Simulation summary

trigonal Cu<sub>2</sub>Al<sub>3</sub> in P-3m1, free-standing [10-10] NW (diameter 0.99 nm), 38 atoms per repeat, as Al22Cu16 by PBEsol on rescaled r2SCAN geometries (remark: this method missed its lab check on elements' work functions; run without spin, though it may be magnetic) => work function Φ 4.40 eV
reaction HfHCpCl2* → HfHCl2* + (Cp)* on Hf/N-terminated HfN(100) by rev-vdW-DF2 (remark: this method puts whole depositions too far uphill) => Δ<sub>r</sub>E for separately adsorbed species 0.75 eV
hydroxylated monoclinic ZrO2(-111), with 4.5 bridging OH per nm², Zr atom (bonded to 4 N, and to 2 O of the surface) of intact adsorbed Zr(NEtMe)4, coverage 0.75 per nm² by r2SCAN ΔSCF on r2SCAN+rVV10 geometries (remark: its lab check passed, but had no case like this; a bond of the surface opens; less sure for a transition metal in a compound) => ΔBE(Zr 3d5/2) vs. the substrate peak -0.38 eV, Zr 3d5/2 XPS shift due to initial-state effects, measured from the substrate's own peak -0.11 eV, Zr 3d5/2 core-level shift from the substrate line (final-state part only) -0.27 eV
otherwise clean InAs(110), reaction SH* → S* + H* (decomposition of an adsorbed fragment; the group's H moves to a surface As atom that is three or more bonds from its site, and its S atom bonds to a surface In atom that is two bonds from its site) at two bonded surface atoms (In-SH and As-H), 1.57 nm² cell by RPBE//r2SCAN+rVV10 (remark: r2SCAN+rVV10 missed its lab check on barriers) => activation energy 0.95 eV, reverse barrier from an intermediate 0.02 eV
a-InGaZnO (In:Ga:Zn = 3:2:1), In atom (with a share of the trapped electrons; neighbours O at 2.09, 2.13 and 2.20 Å; nearest metal In at 2.93 Å; 4.35 Å from the defect) at an O vacancy holding one H (charge -1; as H on metal; the missing O was bonded to 2 In and 1 Ga; nearest metals Ga at 1.9 Å, In at 2.3 Å, In at 2.3 Å, In at 3.3 Å and In at 3.5 Å) by r²SCAN (remark: a learned potential made the glass; it may ionize in a larger cell; metals trap two of the electrons, and in HSE06 such forms are almost never as stable as charge +1) => number of s electrons gained within the atom's sphere on introducing the defect 0.19
zincblende indium(III) phosphide in F-43m, v<sub>P</sub>-Mg<sub>In</sub>, charge 0, atom: Mg with 3 P at 2.45 to 2.46 Å, part of the defect by HSE06 ΔSCF on r2SCAN geometries (remark: such values missed their lab check, which had only other elements; one k-point can split like atoms by about 0.3 eV; the frozen core may make Mg's shifts 10 to 20% too large) => Mg 2p core-level binding energy shift relative to substitutional Mg on the In site in charge state -1 0.96 eV
the reaction MoOCl4* → MoOCl3* + Cl* on Si-terminated tetragonal MoSi2(112) precovered with 5.6 I per nm², 1.24 nm² cell by rev-vdW-DF2 (remark: this method missed its lab check on clean surfaces' barriers; the surface itself rearranges; the layer rearranges into a higher form than its reference, and a lower one may exist; the search may have missed a lower arrangement of the layer) => activation energy from the adsorbed reactant 0.28 eV
a-InGaZnO (In:Ga:Zn = 2:3:1), In atom (with a share of the trapped electrons; neighbours O at 2.11, 2.12 and 2.12 Å; nearest metal In at 2.70 Å; 3.25 Å from the defect) at interstitial H (charge -1; as a hydroxyl; nearest metals Ga at 2.4 Å, Ga at 2.5 Å, In at 2.6 Å, Ga at 2.8 Å and In at 3.2 Å) by r²SCAN (remark: such values missed their lab check, which had only other elements; a learned potential made the glass; the structure isn't a minimum in HSE06; metals trap two of the electrons, and in HSE06 such forms are almost never as stable as charge +1) => QCC C_Q for In-115 -207 MHz, electric-field-gradient (EFG) asymmetry η 0.83
alpha-gallium(III) nitride, F<sub>i</sub>-Be<sub>Ga</sub>, charge 0, atom: N with 1 F at 1.54 Å and 3 Ga at 1.94 to 2.00 Å, 1.5 Å from the defect by PBEsol ΔSCF on r2SCAN geometries (remark: such values missed their lab check; less sure, as charge may have moved towards the hole) => N 1s core-level binding energy shift from the defect-free crystal 1.65 eV
wurtzite GaN co-doped with Be (16.7% of cation sites) and Si (16.7% of cation sites), stress-free, one quasi-random Ga32Be8Si8N48 cell, lowest unconstrained path found for polarization reversal in 48 formula units by HSE06 on r2SCAN+rVV10 geometries => calculated electronic band gap (at the transition state) 3.53 eV
hydroxylated β-Ga<sub>2</sub>O<sub>3</sub>(010) surface with 5.8 terminal and 5.8 bridging OH groups per nm², O atom (in CH3O; bonded to C, and to Ga of the surface; accepting an H bond from O) of the adsorbed product of the step OH* + MeOH → OMe* + H2O, coverage 0.73 per nm² by PBEsol ΔSCF on r2SCAN+rVV10 geometries (remark: its lab check passed, but had no case like this; the product may have lower forms) => O 1s core ionization energy (relative to the vacuum level of the surface with no adsorbate, calibrated using one experimental peak) 536.29 eV, ΔBE(O 1s) vs. the substrate peak 0.52 eV
Mo at the symmetric Σ9 (114)[1-10] tilt GB in Ir (fcc), substituting for Ir, 3.19 solute atoms per nm² by PBEsol + Landauer transport (remark: the same calculation in r2SCAN missed its lab check on pure metals' clean boundaries; a lower structure may exist; may not be converged) => segregation-induced change in GB specific resistance 0.148 fΩ m², area-specific resistance 0.691 fΩ m², mean electron reflectance 58.8 %, areal Landauer conductance 0.8508 ×10¹⁵ S/m²
amorphous GaZnO_x (Ga/Zn = 1/1), Zn atom (bonded to 4 O; 3.04 Å from the defect) at an O vacancy with one H 2.2 Å away (charge -1; as H on metal; the missing O was bonded to 2 Ga and 2 Zn; the metals nearest to the vacant site are Ga at 1.4 Å, Ga at 1.6 Å, Zn at 2.1 Å, Zn at 2.6 Å and Zn at 2.7 Å) by LAK on r2SCAN geometries (remark: such values missed their lab check; a learned potential made the glass; metals trap two of the electrons) => nuclear quadrupole coupling constant C_Q of ⁶⁷Zn 15.3 MHz
the gas-phase protolysis SnCl4 + HN(CH3)2 → Sn(N(CH3)2)Cl3 + HCl by PBE0-D3(BJ)//ωB97X-D3(BJ) => ΔH<sub>r</sub>(T = 298 K) 63.1 kJ mol⁻¹
amorphous InZnO_x (In/Zn = 1/5), O atom (bonded to 2 In and 2 Zn; 2.91 Å from the defect) at interstitial H (charge +1; as a hydroxyl; nearest metals Zn at 2.2 Å, Zn at 2.4 Å, Zn at 2.6 Å, Zn at 2.7 Å and In at 2.8 Å) by LAK on r2SCAN geometries (remark: such values missed their lab check; a learned potential made the glass; the sign means little, as η is near 1) => ¹⁷O quadrupolar coupling constant C_Q -1.56 MHz
bixbyite indium sesquioxide in Ia-3, N<sub>i</sub>, net spin 1 μB at charge +4 and 0 μB at charge +3, in a metastable form at charge +3 by HSE06 (remark: the same atoms are lower as another defect; from an extrapolated curve; such values missed their lab check) => Franck–Condon shift d<sub>FC</sub> in charge state +4, from the geometry of charge state +3 1.55 eV, S (q = +4, from the q = +3 geometry) 46
orthorhombic dimolybdenum carbide in Pbcn, Pt<sub>C</sub> by r²SCAN (remark: not checked against measurements) => defect formation energy of dissolved Pt, carbon chemical potential from diamond, Pt from its bulk 5.05 eV
W(110), with half a layer of O in threefold hollows (2×1), band of the rock of CH3 bonded to Si (the highest in wavenumber of 3 such; 3 modes per cell) at the reacting site after the step SiMe3(NMe2) → SiMe3* + NMe2*, 1.1 nm² cell by r2SCAN+rVV10 (remark: not checked against measurements; the product may have lower forms) => IR intensity per cell from the dynamic dipole normal to the surface 56 km/mol
polar o-Hf<sub>0.5</sub>Zr<sub>0.5</sub>O<sub>2</sub> co-doped with cation-site Y (6.25%) and anion-site H (3.12%), stress-free, one quasi-random Hf15Zr15Y2O62H2 cell by r²SCAN => average clamped static dielectric constant 23.4, static relative permittivity ε<sub>r</sub> along the long axis a at constant strain 20.1, static relative permittivity ε<sub>r</sub> along the b axis at constant strain 24.8, static relative permittivity ε<sub>r</sub> along the polar c-axis at constant strain 25.2
clean NiAl(110) slab, C atom (in a molecule with no bond to the surface; bonded to H, 2 C and Pt; one of 4 alike) of intact adsorbed Pt(MeCp)Me3, coverage 1.08 per nm² by r2SCAN ΔSCF on r2SCAN+rVV10 geometries (remark: its lab check passed, but had no case like this) => BE(C 1s) relative to the Fermi edge with single-line experimental calibration 284.54 eV
the reactant complex of the gas-phase protolysis NiCl2 + CH3C(O)OH → Ni(CH3C(O)O)Cl + HCl, triplet by PW6B95-D3(BJ)//ωB97X-D3(BJ) (remark: not checked against measurements) => enthalpy at 298 K with respect to the infinitely separated reactants -103.5 kJ mol⁻¹
β-Si3N4 in P63/m, vacancy of N next to interstitial H, on the N site with 3 Si neighbours at a mean 1.74 Å, net spin 1 μB at charge -1 and 0 μB at charge -2, in a metastable form at charge -2 by DD-r2SCAN (remark: one charge is never the lowest (negative U)) => mass-weighted displacement ΔQ between charge states -1 and -2 1.71 amu^½ Å, ΔR<sub>max</sub> between charge states -1 and -2 0.18 Å
adsorbed W monomer on S-modified Cu(100) (¼ ML S) by r2SCAN+rVV10 (remark: the added element's arrangement is assumed) => distance to the closest S atom at the transition state for the easiest surface hop 2.16 Å, adatom height at the transition state of the easiest hop, relative to the clean surface's outermost atom 0.39 Å, Bader charge at the saddle point of the lowest-barrier hop 0.75 e, magnitude of the adatom's Hirshfeld spin moment at the transition state of the lowest-barrier hop 1.95 μB
bilayer of GaSe-type Ga2SSe (S-Ga-Ga-Se from the bottom) on SnS2 in AbC AccA stacking, sites lettered from the bottom, anions in capitals, strained to a common lattice by optB86b-vdW (remark: not checked against measurements) => energy of the valence band top measured from the vacuum level above -5.971 eV, E<sub>CBM</sub> w.r.t. the vacuum above the top surface -5.080 eV